{"formula": "ZrO2 (polar orthorhombic Pca2₁) doped with Lu on 6.25% of the cation sublattice and charge-balanced by vacancies on 1.56% of O sites", "case": "fully relaxed, single Zr30Lu2O63 SQS", "xc": "r2SCAN", "mean strain-clamped static permittivity, electronic plus ionic": 25.6, "κ along the long axis a (static, fixed strain)": 21.5, "static dielectric tensor component ε22 at constant strain": 27.1, "low-frequency dielectric constant along [001], the polar axis, at constant strain": 28.2}
{"formula": "P42/nmc tetragonal Hf0.5Zr0.5O2 containing 12.5% lanthanum and 6.25% tungsten on the metal sites", "case": "fully relaxed, single Hf13Zr13La4W2O64 SQS", "xc": "r2SCAN", "remark": "the same calculation in r2SCAN+rVV10 missed its lab check; the tetragonal cell is distorted, and is tetragonal only on average", "mean strain-clamped static permittivity, electronic plus ionic": 32.1, "ε_min^S (static, smallest principal value)": 22.4, "second-largest principal static permittivity at constant strain": 34.9, "largest eigenvalue of the static dielectric tensor at fixed strain": 38.9}
{"formula": "Hf0.5Zr0.5O2 (polar orthorhombic Pca2₁) doped with Ni on 6.25% of the cation sublattice and charge-balanced by vacancies on 3.12% of O sites", "case": "fully relaxed, single Hf15Zr15Ni2O62 SQS", "xc": "PBEsol", "mean strain-clamped static permittivity, electronic plus ionic": 24.0, "κ along the long axis a (static, fixed strain)": 20.9, "static dielectric tensor component ε22 at constant strain": 25.2, "low-frequency dielectric constant along [001], the polar axis, at constant strain": 26.0}
{"formula": "P42/nmc-phase Hf0.5Zr0.5O2 whose cation sites are 12.5% Cr and whose O sites are 3.12% vacant, the vacancies compensating the dopant", "case": "fully relaxed, single Hf14Zr14Cr4O62 SQS", "xc": "PBEsol", "remark": "the same calculation in r2SCAN+rVV10 missed its lab check; the tetragonal cell is distorted, and is tetragonal only on average", "mean strain-clamped static permittivity, electronic plus ionic": 31.3, "ε_min^S (static, smallest principal value)": 23.9, "second-largest principal static permittivity at constant strain": 32.7, "largest eigenvalue of the static dielectric tensor at fixed strain": 37.2}
{"formula": "monoclinic (P21/c) Hf0.5Zr0.5O2 with La on 3.12% of the cation sites, Gd on 3.12% of the cation sites and compensating vacancies on 1.56% of the O sites", "case": "stress-free, one quasi-random Hf15Zr15LaGdO63 cell", "xc": "PBEsol", "mean strain-clamped static permittivity, electronic plus ionic": 19.9, "ε_min^S (static, smallest principal value)": 16.6, "second-largest principal static permittivity at constant strain": 20.9, "largest eigenvalue of the static dielectric tensor at fixed strain": 22.1}
{"formula": "Mo-doped polar orthorhombic (Pca2_1) ZrO2 with Mo on 12.5% of the cation sites and compensating vacancies on 6.25% of the cation sites", "case": "fully relaxed, single Zr26Mo4O64 SQS", "xc": "r2SCAN", "mean strain-clamped static permittivity, electronic plus ionic": 30.0, "κ along the long axis a (static, fixed strain)": 23.0, "static dielectric tensor component ε22 at constant strain": 31.8, "low-frequency dielectric constant along [001], the polar axis, at constant strain": 35.3}
{"formula": "tetragonal (P42/nmc) HfO2 with N on 1.56% of the anion sites and F on 1.56% of the anion sites", "case": "stress-free, Hf32O62NF cell", "xc": "PBEsol", "remark": "the same calculation in r2SCAN+rVV10 missed its lab check; the tetragonal cell is distorted, and is tetragonal only on average; linear only in small fields; functionals disagree widely; the atoms moved further after the cell was relaxed, which leaves some stress", "mean strain-clamped static permittivity, electronic plus ionic": 31.2, "ε_min^S (static, smallest principal value)": 19.3, "second-largest principal static permittivity at constant strain": 35.2, "largest eigenvalue of the static dielectric tensor at fixed strain": 39.1}
{"formula": "Hf0.5Zr0.5O2 (polar orthorhombic Pca2₁) doped with Mg on 6.25% of the cation sublattice and charge-balanced by vacancies on 3.12% of O sites", "case": "(001) epitaxial film, +2% biaxial strain, alloy modeled by one Hf15Zr15Mg2O62 SQS", "xc": "r2SCAN+rVV10", "remark": "not checked against measurements", "mean strain-clamped static permittivity, electronic plus ionic": 25.0, "out-of-plane static dielectric constant at fixed strain": 27.0, "mean optical dielectric constant": 4.74, "κ along the long axis a (static, fixed strain)": 20.9, "static dielectric tensor component ε22 at constant strain": 27.2, "low-frequency dielectric constant along [001], the polar axis, at constant strain": 27.0}
{"formula": "P42/nmc-phase Hf0.5Zr0.5O2 whose cation sites are 6.25% Ga and whose O sites are 1.56% vacant, the vacancies compensating the dopant", "case": "in-plane cell vectors of the polar phase's (111) plane scaled by -3% biaxial strain, own orientation of lowest energy, one special quasi-random Hf15Zr15Ga2O63 cell", "xc": "r2SCAN+rVV10", "remark": "this method missed its lab check; the tetragonal cell is distorted, and is tetragonal only on average", "mean strain-clamped static permittivity, electronic plus ionic": 26.8, "static εzz at fixed strain, z along the film normal and the fourfold axis at about 55° to z": 28.9, "ε_min^S (static, smallest principal value)": 16.7, "second-largest principal static permittivity at constant strain": 28.3, "largest eigenvalue of the static dielectric tensor at fixed strain": 35.5}
{"formula": "P42/nmc-phase ZrO2 whose cation sites are 6.25% La and whose O sites are 1.56% vacant, the vacancies compensating the dopant", "case": "in-plane cell vectors of the polar phase's (111) plane scaled by +1% biaxial strain, own orientation of lowest energy, one special quasi-random Zr30La2O63 cell", "xc": "PBEsol", "remark": "the same calculation in r2SCAN+rVV10 missed its lab check; the tetragonal cell is distorted, and is tetragonal only on average", "mean strain-clamped static permittivity, electronic plus ionic": 50.6, "static εzz at fixed strain, z along the film normal and the fourfold axis at about 55° to z": 41.7, "ε_min^S (static, smallest principal value)": 23.1, "second-largest principal static permittivity at constant strain": 52.0, "largest eigenvalue of the static dielectric tensor at fixed strain": 76.7}
{"formula": "ZrO2 (polar orthorhombic Pca2₁) doped with Be on 9.38% of the cation sublattice and charge-balanced by vacancies on 4.69% of O sites", "case": "fully relaxed, single Zr29Be3O61 SQS", "xc": "r2SCAN", "remark": "a more distorted form of the stress-free polar phase is lower", "mean strain-clamped static permittivity, electronic plus ionic": 23.3, "κ along the long axis a (static, fixed strain)": 21.5, "static dielectric tensor component ε22 at constant strain": 22.9, "low-frequency dielectric constant along [001], the polar axis, at constant strain": 25.6}
{"formula": "HfO2 (polar orthorhombic Pca2₁) doped with Ga on 18.8% of the cation sublattice and charge-balanced by vacancies on 4.69% of O sites", "case": "fully relaxed, single Hf26Ga6O61 SQS", "xc": "r2SCAN", "mean strain-clamped static permittivity, electronic plus ionic": 21.7, "κ along the long axis a (static, fixed strain)": 19.7, "static dielectric tensor component ε22 at constant strain": 22.9, "low-frequency dielectric constant along [001], the polar axis, at constant strain": 22.6}
{"formula": "tetragonal (P42/nmc) HfO2 with Y on 12.5% of the cation sites and compensating vacancies on 3.12% of the O sites, with the dopants clustered on neighbouring sites", "case": "Hf28Y4O62 cell at its equilibrium lattice parameters", "xc": "r2SCAN+rVV10", "remark": "this method missed its lab check; the cell is held, and may deform if free; linear only in small fields; functionals disagree widely", "mean strain-clamped static permittivity, electronic plus ionic": 49.7, "ε_min^S (static, smallest principal value)": 20.4, "second-largest principal static permittivity at constant strain": 51.8, "largest eigenvalue of the static dielectric tensor at fixed strain": 76.8}
{"formula": "HfO2 (polar orthorhombic Pca2₁) doped with Ca on 9.38% of the cation sublattice and charge-balanced by vacancies on 4.69% of O sites", "case": "fully relaxed, single Hf29Ca3O61 SQS", "xc": "r2SCAN+rVV10", "remark": "the polar phase is strongly distorted; a more distorted form of the stress-free polar phase is lower; linear only in small fields", "mean strain-clamped static permittivity, electronic plus ionic": 24.8, "κ along the long axis a (static, fixed strain)": 20.4, "static dielectric tensor component ε22 at constant strain": 23.0, "low-frequency dielectric constant along [001], the polar axis, at constant strain": 31.0}
{"formula": "monoclinic HfO2, space group P21/c, doped with gadolinium (6.25% of cation sites) and containing 1.56% compensating oxygen vacancies", "case": "in-plane cell vectors of the polar phase's (111) plane scaled by +1% biaxial strain, own orientation of lowest energy, one special quasi-random Hf30Gd2O63 cell", "xc": "PBEsol", "remark": "not checked against measurements; the monoclinic phase is strongly distorted", "mean strain-clamped static permittivity, electronic plus ionic": 27.7, "out-of-plane static dielectric constant at constant strain, long axis about 55° and twofold axis about 55° off the film normal, the normal lying in its acute angle": 23.1, "mean optical dielectric constant": 4.87, "ε_min^S (static, smallest principal value)": 17.8, "second-largest principal static permittivity at constant strain": 24.4, "largest eigenvalue of the static dielectric tensor at fixed strain": 41.0}
{"formula": "tetragonal (P42/nmc) ZrO2 with Mg on 6.25% of the cation sites and compensating vacancies on 3.12% of the O sites", "case": "clamped to the polar phase's (111) plane at +2% biaxial strain, in its own lowest orientation, one quasi-random Zr30Mg2O62 cell", "xc": "r2SCAN+rVV10", "remark": "this method missed its lab check; the tetragonal cell is distorted, and is tetragonal only on average", "mean strain-clamped static permittivity, electronic plus ionic": 30.5, "static εzz at fixed strain, z along the film normal and the fourfold axis at about 55° to z": 25.2, "ε_min^S (static, smallest principal value)": 20.9, "second-largest principal static permittivity at constant strain": 31.7, "largest eigenvalue of the static dielectric tensor at fixed strain": 39.0}
{"formula": "perovskite modification of SrHfO3", "case": "(001) thin film at a biaxial misfit strain of +2%, Pnma symmetry, a ≤ b in pseudocubic notation, single-domain state at 0 K, mechanically clamped", "xc": "PBEsol", "remark": "not checked against measurements", "average static dielectric constant": 37.6, "static dielectric constant perpendicular to the film": 28.3, "εa(0)": 42.3, "zero-frequency dielectric constant for E ∥ b": 42.3, "static k value in the c direction": 28.3}
{"formula": "rutile TiO2", "case": "(110) film clamped to the lattice of MoO2, space group Imma, the ideal rutile cell's axes a ≤ b, single domain at 0 K and fixed strain", "xc": "r2SCAN+rVV10 with PBEsol's Born charges and ε∞", "remark": "this method missed its lab check; undoped rutile TiO2 comes out much too soft", "average static dielectric constant": 64.7, "static dielectric constant perpendicular to the film": 68.8, "εa(0)": 53.0, "zero-frequency dielectric constant for E ∥ b": 53.0, "static k value in the c direction": 88.2}
{"formula": "Ce-substituted HfO2 with the tetragonal P42/nmc structure and an Ce cation fraction of 12.5%", "case": "in-plane cell vectors of the polar phase's (001) plane scaled by +2% biaxial strain, own orientation of lowest energy, one special quasi-random Hf28Ce4O64 cell", "xc": "r2SCAN", "remark": "the same calculation in r2SCAN+rVV10 missed its lab check; the tetragonal cell is distorted, and is tetragonal only on average", "mean strain-clamped static permittivity, electronic plus ionic": 19.3, "static relative permittivity perpendicular to the film plane, strain held fixed, 4-fold axis lying in the plane": 21.0, "ε_min^S (static, smallest principal value)": 15.0, "second-largest principal static permittivity at constant strain": 20.8, "largest eigenvalue of the static dielectric tensor at fixed strain": 22.2}
{"formula": "monoclinic ZrO2, space group P21/c, doped with lead (3.12% of cation sites) and containing 1.56% compensating oxygen vacancies", "case": "fully relaxed, single Zr31PbO63 SQS", "xc": "LDA", "mean strain-clamped static permittivity, electronic plus ionic": 20.1, "ε_min^S (static, smallest principal value)": 16.5, "second-largest principal static permittivity at constant strain": 21.1, "largest eigenvalue of the static dielectric tensor at fixed strain": 22.6}
{"formula": "tetragonal-phase ZrO2 with space group P42/nmc", "case": "epitaxially strained to the (101) plane of the polar phase at -2% biaxial strain, in its own lowest-energy orientation", "xc": "r2SCAN", "remark": "the same calculation in r2SCAN+rVV10 missed its lab check", "mean strain-clamped static permittivity, electronic plus ionic": 42.2, "static εzz at fixed strain, z along the film normal and the fourfold axis at about 45° to z": 42.2, "ε_min^S (static, smallest principal value)": 17.7, "second-largest principal static permittivity at constant strain": 48.2, "largest eigenvalue of the static dielectric tensor at fixed strain": 60.7}
{"formula": "P21/c monoclinic HfO2 with 6.25% Y and 6.25% Sc cation-site substitution and 3.12% compensating O-site vacancies", "case": "fully relaxed, single Hf28Y2Sc2O62 SQS", "xc": "HSE06", "mean strain-clamped static permittivity, electronic plus ionic": 16.6, "ε_min^S (static, smallest principal value)": 14.5, "second-largest principal static permittivity at constant strain": 17.0, "largest eigenvalue of the static dielectric tensor at fixed strain": 18.2}
{"formula": "HfO2 (polar orthorhombic Pca2₁) doped with Al on 6.25% of the cation sublattice and charge-balanced by vacancies on 1.56% of O sites", "case": "(001) epitaxial film, +2% biaxial strain, alloy modeled by one Hf30Al2O63 SQS", "xc": "r2SCAN+rVV10", "remark": "not checked against measurements", "mean strain-clamped static permittivity, electronic plus ionic": 24.5, "out-of-plane static dielectric constant at fixed strain": 26.0, "mean optical dielectric constant": 4.61, "κ along the long axis a (static, fixed strain)": 19.7, "static dielectric tensor component ε22 at constant strain": 27.7, "low-frequency dielectric constant along [001], the polar axis, at constant strain": 26.0}
{"formula": "Hf-substituted anatase TiO2 (1 Hf on Ti sites per 8 formula units)", "case": "stress-free, space group P-42m, the ideal anatase cell's axes a ≤ b, single domain at 0 K and fixed strain", "xc": "PBEsol", "remark": "the same calculation in r2SCAN+rVV10 missed its lab check", "average static dielectric constant": 65.8, "εa(0)": 85.3, "zero-frequency dielectric constant for E ∥ b": 85.3, "static k value in the c direction": 26.6}